Sn3Ta2S2Se8 [P3m1, trigonal], neutral vacancy on the Se sublattice (site 3 of 8), 45-atom supercell
functional: optB88-vdW
remark: doubtful: the cells may differ in a second way, such as a distortion that only some of them made, so their differences needn't come from the stated change
electronic density of states near the Fermi level (within about 0.4 eV): 0.251 states/eV per atom